First-principles data

crystal & system & theory & remark & result \\
\hline
antipolar orthorhombic (Pbca) HfO2 with Sc on 6.25% of the cation sites and compensating vacancies on 1.56% of the O sites & clamped to the polar phase's (111) plane at +3% biaxial strain, in its own lowest orientation, one quasi-random Hf30Sc2O63 cell & DFT-LDA & not checked against measurements & shortest edge of the pseudocubic cell 5.029 Å; middle edge of the pseudocubic cell 5.058 Å; longest edge of the pseudocubic cell 5.243 Å \\
the reaction Rh(CH3C(O)CHC(CH2)O)(cod)* → Rh(cod)* + CH3C(O)CHC(CH2)O* on Rh(100) & cod: 1,5-cyclooctadiene & r2SCAN+rVV10//rev-vdW-DF2 & this method puts whole depositions too far uphill; a bond is so stretched that an adsorbate may be little more than its pieces & reaction energy (each species adsorbed separately) -0.43 eV \\
magnesium aluminate spinel & Sr_Mg & HSE & a charge may not be stable; the host's gap may be too narrow & transition level above valence band (+2/+1) 0.27 eV; transition level below conduction band (+2/+1) 6.91 eV; transition level above valence band (+1/0) 0.43 eV; transition level below conduction band (+1/0) 6.75 eV \\
gallium nitride & Mg_Ga–B_Ga, charge 0, C1 symmetry, local vibrational mode: the 3rd highest of 9, mostly of atoms other than the defect's B & r²SCAN & - & isotope shift of the harmonic wavenumber (¹⁰B in place of ¹¹B at the defect's B) 2.6 cm-1 \\